Relaxed structures from a DFT study of these cases:
- an O vacancy with 2 N in place of 2 O beside it near the interface of amorphous SiO2 on amorphous InGaZnO4
- an O vacancy near the interface of amorphous SiO2 on amorphous InGaZnO4

They can include metastable forms and reference structures, such as a clean host or a free molecule. Learned potentials proposed many of the starting structures, and made any amorphous part.

A periodic cell (Ga20In20N2O147Si35Zn20, charge +3, net moment 1 μB), relaxed in r2SCAN:
244
Lattice="11 0 0 0 11 0 0 0 26.3236" pbc="T T T"
O 6.877 4.529 0.038
Si 9.408 10.076 0.09
O 7.736 10.066 0.194
O 4.668 10.282 0.294
O 6.772 1.887 0.418
Zn 8.816 2.088 0.412
O 9.969 0.547 0.545
Zn 0.555 5.768 0.484
O 1.694 7.402 0.54
Ga 6.286 0.143 0.729
O 1.978 2.396 0.691
O 4.658 3.674 0.685
O 1.925 10.29 0.732
In 5.485 5.811 1.016
O 9.66 5.985 1.036
O 6.805 7.455 1.119
O 10.113 9.016 1.098
In 0.859 0.845 1.619
O 9.182 3.23 1.94
Zn 2.971 3.672 1.913
In 8.774 7.58 1.914
Ga 1.039 8.693 1.86
O 1.171 4.762 2.138
O 6.14 10.968 2.523
Zn 4.579 9.622 2.618
Ga 10.751 3.71 2.744
O 4.339 5.581 2.705
O 2.719 8.634 2.842
O 0.003 7.517 3.055
O 0.617 10.298 3.132
Zn 7.99 2.481 3.166
O 3.553 0.145 3.329
O 0.474 2.091 3.252
O 6.236 2.997 3.485
O 3.488 3.009 3.645
O 8.272 8.721 3.6
Zn 3.733 7.186 3.705
Ga 5.441 4.613 3.85
O 6.966 5.75 3.846
Zn 0.921 5.971 3.8
Zn 7.449 10.422 3.867
In 5.056 1.372 3.996
Ga 2.242 10.135 4.073
O 8.591 1.005 4.238
O 5.189 8.45 4.181
O 10.394 4.591 4.379
In 10.652 0.791 4.734
Zn 6.881 7.584 4.742
In 10.068 8.361 4.738
O 2.46 6.321 4.928
Ga 2.62 2.37 5.115
In 8.472 5.117 5.125
O 6.239 0.111 5.311
O 1.742 0.769 5.377
O 4.819 4.84 5.578
O 8.648 7.113 5.721
O 2.639 9.242 5.651
O 10.656 9.993 5.814
Zn 5.048 9.522 5.883
O 4.288 2.045 5.995
O 0.279 7.182 6.091
O 7.404 3.53 6.159
O 1.819 3.697 6.2
Zn 10.859 3.737 6.261
Ga 3.103 5.104 6.252
In 7.818 1.368 6.358
O 10.014 1.987 6.395
Ga 1.997 7.706 6.443
Ga 5.533 3.663 6.842
O 6.221 8.101 6.803
O 9.516 4.986 7.102
In 1.903 10.612 7.212
O 3.211 6.598 7.396
Ga 10.094 6.785 7.447
O 8.156 10.617 7.451
Zn 9.99 9.948 7.643
O 4.286 10.247 7.566
Ga 4.466 1.072 7.688
O 6.042 2.03 7.779
Ga 7.503 8.916 7.835
O 3.788 4.025 7.898
Zn 5.284 6.77 7.894
O 6.294 5.034 8.044
Ga 8.052 4.226 8.076
O 2.691 1.315 8.223
O 1.663 8.714 8.192
O 9.205 8.2 8.251
Zn 10.235 1.739 8.416
Ga 2.26 3.07 8.444
O 0.266 0.086 8.517
O 8.388 2.438 8.631
O 0.455 3.32 8.722
O 0.429 6.224 8.76
In 2.371 7.049 9.397
Ga 6.702 1.851 9.546
O 4.532 7.63 9.547
O 6.814 9.217 9.533
Zn 4.648 4.229 9.691
Ga 10.761 4.774 9.651
In 4.735 9.695 9.66
O 4.955 0.837 9.775
N 8.854 4.886 9.772
Zn 0.891 9.622 9.953
O 2.998 3.08 10.249
O 6.337 3.562 10.367
O 3.584 5.646 10.65
O 2.809 10.105 10.701
O 10.225 10.269 10.835
O 7.454 0.855 10.892
In 3.094 1.131 10.92
In 8.185 9.932 10.852
Ga 7.442 4.983 11.025
O 1.412 7.938 11.107
O 0.523 4.932 11.35
Ga 4.913 6.821 11.38
O 9.742 2.381 11.499
Zn 2.402 4.343 11.548
O 6.775 6.625 11.457
Ga 10.592 0.777 11.875
O 1.274 1.45 12.021
O 4.669 8.522 12.121
In 7.824 2.307 12.283
In 0.384 6.739 12.53
Zn 10.496 3.771 12.617
O 5.712 2.451 12.698
O 7.73 4.348 12.74
In 2.674 8.933 12.693
O 7.389 9.422 12.714
Zn 7.999 7.554 12.96
O 3.562 0.951 13.078
O 4.599 5.638 13.142
N 9.889 8.109 13.221
O 9.751 10.879 13.355
O 2.452 4.126 13.474
O 2.261 6.807 13.491
Ga 5.661 9.088 13.623
Si 5.002 1.334 13.679
O 10.238 5.37 13.705
O 1.093 9.734 13.704
O 5.9 0.021 13.873
In 1.88 2.052 13.982
In 5.986 4.258 13.979
Si 3.169 5.542 13.976
Si 10.535 9.584 13.999
O 10.822 2.532 14.125
Zn 7.854 10.886 14.147
O 8.189 1.845 14.305
O 6.668 7.654 14.428
O 4.019 9.124 14.6
O 4.973 2.505 14.826
Si 9.528 2.374 15.102
Si 9.794 5.318 15.275
O 3.489 5.519 15.548
O 9.171 3.858 15.64
O 6.413 5.239 15.635
O 8.716 6.501 15.551
O 10.079 9.651 15.57
Si 7.092 6.675 15.697
O 2.391 1.925 15.893
O 0.138 5.543 16.13
O 9.906 1.267 16.209
Si 4.018 9.555 16.186
O 5.346 10.466 16.387
O 7.869 10.685 16.456
O 2.713 10.404 16.584
Si 9.511 10.752 16.635
Si 2.52 0.93 17.143
O 4.46 3.613 17.084
Si 3.658 5.005 17.086
O 6.674 7.398 17.071
O 4.195 8.314 17.182
Si 6.497 0.069 17.324
O 6.31 1.671 17.441
O 2.161 4.846 17.684
Si 0.63 5.376 17.658
Si 5.3 7.4 17.942
Si 4.981 2.424 18.03
O 4.558 5.973 18.022
O 1.209 0.989 18.062
O 3.793 1.321 18.081
O 10.018 10.526 18.131
O 0.55 6.853 18.317
O 10.646 4.353 18.438
O 6.517 10.424 18.799
Si 10.949 0.594 18.966
O 10.044 1.9 19.259
O 5.78 7.972 19.386
O 5.363 3.02 19.481
Si 10.367 3.412 19.726
O 2.579 7.925 19.656
Si 1.104 7.254 19.771
Si 5.857 9.503 19.961
O 4.304 9.838 20.293
O 0.45 10.932 20.331
O 3.149 4.06 20.436
O 0.135 8.321 20.503
O 0.695 3.358 20.649
O 9.117 3.976 20.609
Si 4.716 3.829 20.712
O 1.208 5.912 20.656
O 5.37 5.303 20.92
Si 3.319 8.697 20.881
Si 1.752 4.47 21.115
Si 0.634 9.657 21.288
O 6.651 9.706 21.344
O 2.177 9.449 21.74
O 4.071 7.572 21.784
O 4.905 2.982 22.074
Si 5.06 6.343 22.122
Si 8.814 3.936 22.194
O 7.504 3.058 22.538
O 6.476 6.969 22.553
O 10.798 9.899 22.625
O 1.934 4.567 22.721
O 8.606 5.424 22.842
Si 6.721 10.37 22.836
O 6.046 0.834 22.898
O 10.161 3.396 22.917
O 8.911 8.078 22.857
Si 6.087 2.432 23.02
O 8.305 10.634 23.105
Si 7.934 6.849 23.198
O 4.398 5.468 23.349
Si 9.443 9.531 23.364
Si 2.95 4.964 23.901
O 6.074 9.444 23.981
Si 10.576 3.403 24.475
O 5.766 2.873 24.56
O 0.725 2.283 24.728
O 2.408 6.26 24.737
O 2.989 3.621 24.842
O 7.737 6.846 24.828
O 9.782 9.556 24.946
O 10.908 4.864 25.144
O 2.937 9.01 25.091
O 2.969 0.84 25.167
O 9.122 3.123 25.206
Si 2.214 2.295 25.393
In 6.323 8.338 25.617
In 8.75 5.2 25.717
Si 2.866 7.489 25.696
Si 3.128 10.398 25.941
Si 5.936 3.199 26.127
O 4.433 7.201 26.141

A periodic cell (Ga20In20N2O147Si35Zn20, charge +4), relaxed in r2SCAN:
244
Lattice="11 0 0 0 11 0 0 0 26.3236" pbc="T T T"
O 6.901 4.547 0.001
Si 9.314 10.104 0.095
O 7.627 9.991 0.185
O 4.687 10.262 0.217
O 6.737 1.906 0.437
O 9.77 0.568 0.499
Zn 0.48 5.811 0.515
O 1.577 7.478 0.517
Zn 8.834 2.162 0.578
O 4.665 3.764 0.605
Ga 6.273 0.167 0.719
O 2.15 2.505 0.725
O 2.01 10.388 0.807
In 5.433 5.814 0.92
O 9.572 6.021 0.98
O 6.67 7.487 1.155
O 10.021 9.064 1.155
Ga 0.94 8.793 1.832
Zn 3.024 3.895 1.919
In 8.66 7.593 1.869
In 1.84 1.021 2.165
O 9.076 3.253 2.156
O 1.097 4.769 2.152
Zn 4.559 9.47 2.536
O 6.047 10.873 2.504
O 4.285 5.47 2.666
Ga 10.729 3.66 2.81
O 2.711 8.517 2.828
O 10.978 7.536 3.063
O 6.039 2.926 3.218
O 0.706 10.292 3.154
O 3.474 10.997 3.285
O 0.465 2.077 3.359
Zn 7.871 2.503 3.405
O 3.165 2.61 3.438
O 8.199 8.668 3.621
Zn 3.685 7.062 3.705
Ga 5.526 4.591 3.772
O 6.983 5.731 3.833
Zn 0.861 5.97 3.793
Zn 7.388 10.373 3.84
In 4.994 1.286 3.951
Ga 2.238 9.898 4.138
O 8.551 0.9 4.249
O 5.155 8.328 4.178
O 10.389 4.595 4.436
In 10.637 0.661 4.672
Zn 6.847 7.538 4.762
In 10.008 8.265 4.755
O 2.411 6.236 4.943
Ga 2.545 2.272 5.142
In 8.441 5.053 5.193
O 6.157 0.009 5.269
O 1.748 0.626 5.4
O 4.758 4.689 5.449
O 7.32 3.293 5.671
O 8.538 7.075 5.704
O 2.704 9.094 5.705
O 10.672 9.885 5.792
O 4.257 1.976 5.907
Zn 4.999 9.438 5.89
O 0.213 7.092 6.136
O 1.819 3.618 6.244
Zn 10.838 3.687 6.232
O 10.063 1.904 6.349
Ga 3.12 5.02 6.259
In 7.854 1.305 6.356
Ga 1.954 7.585 6.465
Ga 5.63 3.594 6.699
O 6.192 8.047 6.809
O 9.462 4.926 7.139
In 1.939 10.54 7.242
O 3.192 6.504 7.4
O 8.181 10.51 7.362
Ga 4.474 1.052 7.639
Ga 10.134 6.682 7.576
Zn 10.014 9.862 7.617
O 4.276 10.22 7.556
O 6.078 1.973 7.671
O 6.463 5.009 7.721
Ga 7.504 8.847 7.833
O 3.877 3.956 7.869
Zn 5.304 6.69 7.947
O 2.702 1.288 8.186
O 1.603 8.653 8.192
Ga 8.082 4.255 8.324
O 9.208 8.132 8.258
Zn 10.273 1.713 8.36
Ga 2.29 3.046 8.417
O 0.247 0.029 8.52
O 8.4 2.394 8.479
O 0.481 3.264 8.76
O 0.465 6.132 8.816
In 2.371 7.018 9.412
Ga 6.715 1.79 9.481
O 4.462 7.627 9.487
O 6.838 9.22 9.524
O 4.995 0.82 9.712
Zn 4.649 4.166 9.717
Ga 10.784 4.686 9.738
In 4.755 9.665 9.662
N 8.927 4.886 9.899
Zn 0.919 9.615 9.981
O 6.438 3.578 10.129
O 3.021 3.058 10.232
O 3.539 5.603 10.631
O 2.832 10.123 10.677
O 7.598 0.823 10.778
In 3.16 1.135 10.949
In 8.237 9.858 10.862
O 10.282 10.266 10.89
O 6.596 6.541 11.032
Ga 7.454 5.003 11.063
O 1.444 7.968 11.124
O 0.553 4.923 11.42
Ga 4.856 6.759 11.383
O 9.763 2.414 11.528
Zn 2.417 4.282 11.582
Ga 10.633 0.812 11.897
O 1.307 1.525 12.015
O 4.709 8.518 12.073
In 7.798 2.288 12.226
O 5.705 2.337 12.454
In 0.426 6.764 12.539
Zn 10.495 3.796 12.668
In 2.727 8.995 12.716
O 7.644 4.317 12.752
O 7.56 9.358 12.785
O 3.59 0.897 13.069
O 4.61 5.626 13.148
N 10.228 8.273 13.42
O 9.843 10.963 13.434
O 2.472 4.13 13.507
O 2.299 6.842 13.486
Si 5.066 1.347 13.597
Ga 5.713 9.076 13.568
O 10.207 5.44 13.697
Zn 8.441 7.91 13.717
O 5.981 10.995 13.728
O 1.303 10.048 13.774
In 1.942 2.007 14.012
In 5.895 4.088 13.993
Si 3.184 5.559 13.988
Si 10.764 9.772 14.111
O 10.85 2.594 14.152
Zn 7.889 10.971 14.223
O 8.214 1.908 14.283
O 6.693 7.694 14.484
O 4.078 9.13 14.565
O 4.992 2.374 14.829
Si 9.535 2.442 15.109
Si 9.779 5.371 15.277
O 8.655 6.536 15.525
O 9.156 3.924 15.635
O 6.364 5.193 15.585
O 3.464 5.569 15.566
Si 7.009 6.617 15.722
O 10.288 9.829 15.68
O 2.168 1.982 15.986
O 0.095 5.643 16.145
Si 4.067 9.61 16.138
O 9.894 1.398 16.276
O 5.412 10.504 16.303
O 7.924 10.732 16.414
O 2.763 10.474 16.507
Si 9.559 10.872 16.697
O 4.439 3.672 17.103
Si 3.604 5.038 17.102
O 6.631 7.318 17.108
Si 2.495 0.946 17.17
O 4.222 8.39 17.162
Si 6.526 0.116 17.28
O 6.33 1.711 17.425
O 2.099 4.857 17.675
Si 0.599 5.465 17.674
O 3.806 1.355 18.039
Si 4.991 2.464 18.002
Si 5.25 7.428 17.963
O 4.45 6.037 18.055
O 1.247 0.886 18.182
O 9.947 10.642 18.223
O 0.596 6.958 18.297
O 10.578 4.503 18.482
O 6.54 10.434 18.736
Si 10.921 0.666 19.064
O 10.068 2.022 19.263
O 5.756 8.015 19.387
O 5.375 3.033 19.467
O 2.619 8.064 19.629
Si 1.164 7.353 19.75
Si 10.337 3.534 19.76
Si 5.89 9.552 19.934
O 4.359 9.934 20.313
O 3.13 4.003 20.412
O 0.326 0.028 20.471
O 0.182 8.391 20.508
O 1.323 5.997 20.602
O 0.66 3.473 20.675
Si 4.703 3.833 20.692
O 9.107 4.075 20.688
O 5.285 5.337 20.886
Si 3.348 8.804 20.882
Si 1.778 4.537 21.095
Si 0.636 9.711 21.345
O 6.731 9.743 21.289
O 2.204 9.568 21.729
O 4.07 7.649 21.775
O 4.923 3.008 22.064
Si 5.033 6.39 22.088
Si 8.815 3.95 22.272
O 6.493 6.961 22.447
O 7.516 3.049 22.554
O 1.948 4.653 22.697
O 10.837 9.836 22.722
Si 6.746 10.373 22.797
O 6.063 0.833 22.865
O 8.917 8.046 22.855
Si 6.09 2.429 23.008
O 10.15 3.385 22.993
O 8.569 5.4 23.035
O 8.325 10.611 23.12
Si 7.881 6.877 23.218
O 4.397 5.55 23.355
Si 9.443 9.488 23.404
Si 2.95 5.02 23.893
O 6.059 9.409 23.886
O 5.769 2.86 24.546
Si 10.591 3.405 24.546
O 2.37 6.292 24.747
O 0.756 2.324 24.81
O 3.001 3.664 24.806
O 7.611 6.926 24.837
O 9.708 9.465 24.995
O 10.904 4.908 25.146
O 2.847 9.06 25.079
O 3 0.887 25.172
O 9.165 3.155 25.335
Si 2.261 2.345 25.424
In 8.717 5.262 25.6
In 6.214 8.424 25.627
Si 2.775 7.542 25.695
Si 3.118 10.435 25.922
Si 5.956 3.217 26.101
O 4.332 7.271 26.181

A periodic cell (Ga20In20N2O147Si35Zn20, charge +4), relaxed in r2SCAN:
244
Lattice="11 0 0 0 11 0 0 0 26.3236" pbc="T T T"
O 6.903 4.544 0.01
Si 9.312 10.105 0.092
O 7.625 9.987 0.191
O 4.678 10.261 0.246
O 6.737 1.905 0.435
O 9.765 0.57 0.493
Zn 0.487 5.814 0.515
O 1.588 7.477 0.52
Zn 8.833 2.165 0.591
O 4.665 3.765 0.614
Ga 6.274 0.167 0.721
O 2.15 2.506 0.735
O 2 10.385 0.811
In 5.436 5.813 0.923
O 9.581 6.021 0.988
O 10.03 9.068 1.147
O 6.683 7.479 1.153
Ga 0.951 8.802 1.829
Zn 3.028 3.9 1.925
In 8.672 7.598 1.87
In 1.842 1.025 2.171
O 9.084 3.262 2.163
O 1.11 4.781 2.157
Zn 4.561 9.486 2.523
O 6.056 10.89 2.51
O 4.291 5.481 2.672
Ga 10.738 3.674 2.812
O 2.715 8.527 2.833
O 10.991 7.544 3.063
O 6.046 2.941 3.218
O 0.712 10.302 3.163
O 3.48 0.012 3.283
O 0.474 2.091 3.361
Zn 7.88 2.528 3.426
O 3.179 2.627 3.451
O 8.214 8.693 3.611
Zn 3.698 7.077 3.706
Ga 5.534 4.605 3.774
O 6.992 5.745 3.834
Zn 0.882 5.984 3.799
Zn 7.404 10.399 3.838
In 5.002 1.301 3.953
Ga 2.249 9.91 4.141
O 5.167 8.347 4.162
O 8.569 0.919 4.255
O 10.406 4.612 4.438
In 10.652 0.681 4.68
Zn 6.859 7.564 4.741
In 10.028 8.284 4.752
O 2.43 6.252 4.96
Ga 2.565 2.289 5.156
In 8.46 5.08 5.194
O 6.175 0.034 5.273
O 1.763 0.644 5.408
O 4.773 4.705 5.457
O 7.342 3.31 5.653
O 8.544 7.106 5.679
O 2.734 9.118 5.709
O 10.689 9.902 5.791
O 4.277 1.99 5.919
Zn 5.016 9.469 5.882
O 0.243 7.126 6.145
Zn 10.853 3.704 6.233
O 1.834 3.635 6.256
Ga 3.139 5.034 6.275
In 7.873 1.327 6.359
O 10.076 1.923 6.358
Ga 1.989 7.609 6.474
Ga 5.661 3.614 6.691
O 6.217 8.075 6.781
O 9.497 4.964 7.133
In 1.968 10.559 7.249
O 3.253 6.539 7.403
O 8.202 10.54 7.379
Ga 10.2 6.699 7.604
Zn 10.037 9.887 7.614
O 4.306 10.234 7.575
Ga 4.497 1.07 7.661
O 6.093 2.013 7.68
O 6.496 5.037 7.701
Ga 7.535 8.861 7.807
O 3.879 3.98 7.885
Zn 5.333 6.705 7.892
O 2.722 1.305 8.196
O 9.242 8.148 8.238
O 1.672 8.663 8.204
Ga 8.121 4.318 8.332
Zn 10.281 1.734 8.37
Ga 2.292 3.059 8.427
O 0.271 0.047 8.515
O 8.414 2.457 8.48
O 0.485 3.278 8.772
O 0.547 6.128 8.81
In 2.462 7.025 9.425
Ga 6.735 1.872 9.48
O 4.606 7.587 9.533
O 6.87 9.201 9.505
O 5.02 0.853 9.719
Zn 4.647 4.168 9.724
Ga 10.799 4.715 9.741
In 4.794 9.669 9.668
N 8.95 5.002 9.888
Zn 0.954 9.607 9.97
O 3.019 3.067 10.249
O 6.455 3.678 10.15
O 7.629 0.876 10.731
O 3.63 5.62 10.677
O 2.871 10.116 10.675
In 8.26 9.92 10.811
O 10.312 10.262 10.853
In 3.181 1.135 10.966
Ga 7.537 5.011 11.106
O 1.464 7.945 11.095
O 0.556 4.916 11.432
O 9.786 2.394 11.54
O 6.812 6.633 11.518
Ga 4.952 6.772 11.466
Zn 2.434 4.321 11.578
Ga 10.647 0.785 11.912
O 1.328 1.448 12.052
O 4.699 8.523 12.097
In 7.819 2.248 12.258
O 5.729 2.329 12.455
In 0.392 6.779 12.514
Zn 10.476 3.799 12.676
In 2.708 8.939 12.713
O 7.439 9.444 12.67
O 7.712 4.277 12.778
Zn 8.019 7.581 12.974
O 3.592 0.925 13.096
O 4.628 5.625 13.169
N 9.867 8.115 13.187
O 9.765 10.88 13.356
O 2.489 4.124 13.498
O 2.283 6.806 13.453
Si 5.067 1.385 13.619
Ga 5.672 9.131 13.602
O 10.227 5.426 13.72
O 1.089 9.679 13.71
O 5.952 0.025 13.812
In 1.957 2.063 14.019
In 5.944 4.108 14.027
Si 3.187 5.555 13.986
Si 10.524 9.56 13.994
O 10.841 2.564 14.125
Zn 7.873 10.904 14.206
O 8.213 1.859 14.296
O 6.677 7.719 14.408
O 4.022 9.152 14.57
O 4.982 2.43 14.833
Si 9.541 2.396 15.104
Si 9.763 5.358 15.303
O 9.17 3.88 15.633
O 6.37 5.271 15.581
O 3.443 5.579 15.565
O 8.666 6.518 15.566
O 10.074 9.667 15.57
Si 7.042 6.7 15.671
O 2.138 2.036 15.996
Si 4.006 9.63 16.146
O 9.932 1.287 16.204
O 0.098 5.598 16.156
O 5.357 10.505 16.337
O 7.871 10.732 16.424
O 2.706 10.515 16.477
Si 9.516 10.777 16.633
O 6.591 7.442 17.023
O 4.441 3.692 17.102
Si 3.607 5.057 17.101
Si 2.464 0.982 17.163
O 4.139 8.411 17.176
Si 6.489 0.125 17.288
O 6.306 1.723 17.413
O 2.113 4.877 17.7
Si 0.592 5.43 17.686
Si 5.234 7.47 17.921
O 3.782 1.375 18.028
Si 4.974 2.476 17.998
O 4.479 6.057 18.026
O 9.977 10.564 18.145
O 1.23 0.911 18.185
O 0.538 6.917 18.324
O 10.593 4.43 18.477
O 6.506 10.472 18.758
Si 10.892 0.615 19.02
O 10.023 1.961 19.246
O 5.751 8.031 19.353
O 5.359 3.029 19.468
O 2.572 8.009 19.646
Si 10.33 3.466 19.754
Si 1.116 7.301 19.774
Si 5.853 9.558 19.929
O 4.31 9.911 20.288
O 3.113 3.985 20.426
O 0.288 10.965 20.424
O 0.142 8.336 20.544
O 1.268 5.937 20.617
O 0.652 3.397 20.676
Si 4.689 3.827 20.695
O 9.106 4.025 20.681
O 5.268 5.334 20.878
Si 3.312 8.777 20.875
Si 1.748 4.484 21.107
Si 0.602 9.68 21.337
O 6.675 9.74 21.297
O 2.171 9.545 21.723
O 4.059 7.644 21.773
O 4.92 3.007 22.067
Si 5.018 6.382 22.084
Si 8.812 3.931 22.267
O 6.477 6.95 22.453
O 7.514 3.031 22.562
O 1.924 4.615 22.709
O 10.808 9.847 22.713
O 8.9 8.041 22.848
Si 6.713 10.368 22.804
O 6.036 0.83 22.884
Si 6.082 2.426 23.015
O 10.147 3.378 22.999
O 8.565 5.391 23.006
O 8.295 10.602 23.115
Si 7.874 6.861 23.207
O 4.376 5.538 23.344
Si 9.419 9.485 23.397
Si 2.934 5.009 23.892
O 6.034 9.407 23.9
O 5.763 2.87 24.55
Si 10.588 3.402 24.551
O 2.363 6.291 24.741
O 0.753 2.322 24.82
O 2.998 3.663 24.819
O 7.614 6.908 24.829
O 9.689 9.463 24.988
O 10.902 4.907 25.149
O 2.851 9.059 25.084
O 2.999 0.885 25.184
O 9.164 3.155 25.343
Si 2.259 2.343 25.433
In 8.72 5.259 25.611
In 6.226 8.41 25.627
Si 2.779 7.537 25.692
Si 3.115 10.432 25.932
Si 5.955 3.217 26.106
O 4.338 7.263 26.173

A periodic cell (Ga20In20N2O147Si35Zn20, charge +2, net moment 2 μB), relaxed in r2SCAN:
244
Lattice="11 0 0 0 11 0 0 0 26.3236" pbc="T T T"
O 6.911 4.575 0.016
Si 9.352 10.113 0.083
O 4.754 10.322 0.092
O 7.659 10.014 0.189
O 9.834 0.58 0.396
O 6.76 1.93 0.44
Zn 8.889 2.161 0.48
Zn 0.487 5.848 0.505
O 1.594 7.517 0.499
O 4.675 3.776 0.59
Ga 6.298 0.186 0.715
O 2.157 2.528 0.706
O 2.095 10.432 0.799
In 5.443 5.842 0.924
O 9.588 6.071 0.973
O 6.677 7.518 1.14
O 10.047 9.089 1.161
Ga 0.958 8.8 1.844
Zn 3.039 3.916 1.912
In 8.669 7.63 1.86
O 9.134 3.279 2.051
O 1.127 4.795 2.126
In 1.898 1.039 2.166
O 6.059 10.863 2.494
O 4.321 5.472 2.67
Zn 4.611 9.454 2.653
Ga 10.76 3.669 2.761
O 2.739 8.523 2.826
O 0.005 7.551 3.058
O 0.738 10.312 3.131
Zn 7.915 2.482 3.236
O 6.081 2.919 3.25
O 3.507 -0.001 3.322
O 0.504 2.099 3.341
O 3.194 2.611 3.411
O 8.196 8.639 3.628
Zn 3.705 7.064 3.728
Ga 5.556 4.589 3.786
O 7.012 5.725 3.824
Zn 0.882 5.984 3.787
Zn 7.421 10.364 3.836
In 5.038 1.277 3.982
Ga 2.25 9.899 4.139
O 8.561 0.932 4.187
O 5.16 8.32 4.253
O 10.416 4.596 4.396
In 10.639 0.688 4.64
In 9.996 8.267 4.737
Zn 6.86 7.504 4.819
O 2.432 6.227 4.924
Ga 2.552 2.273 5.113
In 8.475 5.041 5.159
O 6.21 0.001 5.287
O 1.731 0.638 5.387
O 4.773 4.689 5.457
O 2.648 9.098 5.716
O 7.338 3.345 5.764
O 8.601 7.037 5.78
O 10.567 9.925 5.76
O 4.246 1.956 5.882
Zn 5.053 9.399 5.95
O 0.204 7.109 6.093
O 1.852 3.614 6.24
Zn 10.879 3.693 6.195
In 7.855 1.319 6.305
O 10.06 1.934 6.312
Ga 3.136 5.048 6.267
Ga 1.913 7.596 6.48
Ga 5.651 3.654 6.75
O 6.216 8.034 6.951
O 9.511 4.896 7.121
In 1.939 10.566 7.236
O 2.967 6.441 7.454
Ga 10.021 6.739 7.464
O 4.26 10.238 7.543
O 8.167 10.623 7.485
Ga 4.474 1.069 7.604
Zn 10.018 9.914 7.619
O 6.076 1.982 7.652
O 6.533 5.021 7.774
O 3.926 3.963 7.869
Ga 7.513 8.942 7.866
O 2.714 1.313 8.174
Ga 8.14 4.192 8.232
O 1.56 8.705 8.2
Zn 10.294 1.733 8.326
O 9.195 8.198 8.27
Ga 2.312 3.069 8.39
Zn 5.686 6.736 8.399
O 0.27 0.073 8.502
O 8.423 2.373 8.494
O 0.505 3.314 8.744
O 0.3 6.255 8.835
Ga 6.73 1.75 9.44
In 2.266 7.04 9.394
O 4.33 7.698 9.507
O 6.813 9.175 9.583
In 4.726 9.702 9.637
O 4.991 0.82 9.699
Zn 4.64 4.198 9.731
Ga 10.794 4.736 9.698
N 8.904 4.847 9.886
Zn 0.9 9.672 9.972
O 6.408 3.494 10.128
O 3.027 3.072 10.219
O 6.291 6.317 10.496
O 3.428 5.62 10.616
O 2.827 10.162 10.716
O 7.57 0.823 10.788
In 8.241 9.892 10.862
O 10.274 10.318 10.911
In 3.181 1.169 10.963
Ga 7.339 4.953 10.962
O 1.421 8.019 11.156
Ga 4.732 6.783 11.337
O 0.545 4.954 11.392
O 9.715 2.453 11.518
Zn 2.379 4.256 11.575
Ga 10.621 0.876 11.881
O 1.301 1.594 12.01
O 4.734 8.504 12.085
In 7.748 2.348 12.18
O 5.675 2.351 12.451
In 0.46 6.774 12.546
Zn 10.5 3.819 12.638
O 7.545 4.416 12.686
In 2.74 9.065 12.704
O 7.586 9.343 12.776
O 3.588 0.907 13.082
O 4.621 5.656 13.101
O 9.874 0.006 13.451
O 2.484 4.158 13.505
O 2.317 6.878 13.502
N 10.32 8.316 13.52
Si 5.066 1.367 13.611
Ga 5.745 9.095 13.557
O 5.989 0.014 13.715
O 10.165 5.481 13.661
Zn 8.495 7.955 13.81
O 1.351 10.156 13.798
In 1.937 2.002 14.031
In 5.858 4.079 13.999
Si 3.202 5.586 13.962
Zn 7.908 0.003 14.128
O 8.215 1.951 14.239
O 10.858 2.636 14.15
Si 10.825 9.869 14.156
O 6.685 7.72 14.507
O 4.085 9.164 14.545
O 4.99 2.372 14.853
Si 9.533 2.477 15.076
Si 9.774 5.393 15.242
O 3.514 5.586 15.539
O 8.665 6.572 15.524
O 9.143 3.957 15.613
O 6.388 5.198 15.565
Si 7.007 6.63 15.714
O 10.338 9.889 15.716
O 2.098 1.974 16.005
O 0.098 5.665 16.104
Si 4.076 9.632 16.117
O 9.867 1.45 16.27
O 5.416 10.529 16.29
O 7.93 10.751 16.399
O 2.769 10.475 16.514
Si 9.553 10.926 16.699
O 4.437 3.69 17.105
Si 3.621 5.06 17.08
O 6.657 7.3 17.125
O 4.254 8.4 17.128
Si 2.485 0.953 17.168
Si 6.534 0.137 17.257
O 6.338 1.731 17.417
O 2.106 4.892 17.635
Si 0.606 5.492 17.632
O 3.808 1.363 18.027
Si 4.988 2.471 17.986
O 4.451 6.061 18.048
Si 5.265 7.444 17.952
O 1.274 0.845 18.229
O 9.926 10.685 18.228
O 0.605 6.987 18.258
O 10.588 4.534 18.45
O 6.552 10.451 18.712
Si 10.925 0.679 19.075
O 10.091 2.053 19.246
O 5.761 8.04 19.377
O 5.383 3.033 19.456
O 2.629 8.112 19.58
Si 10.351 3.566 19.731
Si 1.185 7.382 19.706
Si 5.909 9.579 19.919
O 4.378 9.963 20.302
O 3.146 3.993 20.416
O 0.261 0.04 20.503
O 1.373 6.023 20.547
O 0.197 8.402 20.479
O 0.674 3.514 20.643
Si 4.723 3.832 20.685
O 9.117 4.105 20.652
Si 3.358 8.832 20.846
O 5.29 5.345 20.863
Si 1.798 4.565 21.074
Si 0.634 9.716 21.34
O 6.759 9.784 21.262
O 4.062 7.658 21.73
O 2.212 9.597 21.688
O 4.96 3.014 22.057
Si 5.033 6.406 22.058
Si 8.834 3.979 22.242
O 6.489 6.981 22.41
O 7.552 3.048 22.516
O 1.948 4.704 22.673
O 10.872 9.783 22.74
O 8.909 8.05 22.826
Si 6.79 10.386 22.785
O 6.104 0.846 22.882
O 10.189 3.448 22.947
Si 6.13 2.443 23.006
O 8.555 5.423 22.982
O 8.374 10.623 23.093
Si 7.867 6.889 23.2
O 4.397 5.57 23.323
Si 9.458 9.473 23.403
O 6.116 9.393 23.846
Si 2.947 5.063 23.879
O 5.816 2.898 24.537
Si 10.591 3.469 24.517
O 2.385 6.35 24.713
O 0.751 2.377 24.787
O 2.998 3.707 24.786
O 7.595 6.925 24.814
O 9.698 9.408 24.992
O 2.997 0.931 25.126
O 10.918 4.955 25.133
O 2.869 9.1 25.056
O 9.139 3.204 25.244
Si 2.255 2.383 25.406
In 8.73 5.289 25.619
In 6.224 8.466 25.622
Si 2.79 7.587 25.681
Si 3.162 10.484 25.887
Si 5.979 3.241 26.104
O 4.344 7.297 26.166
